DFT results

formula  symmetry  case  method  remark  photoluminescence linewidth at 300 K for recombination of a conduction-band electron with the defect in charge state +2 [eV]
MgZnSe2  P-4m2  Ge on Mg's site, an ordered alloy  HSE06  a charge may not be stable  0.46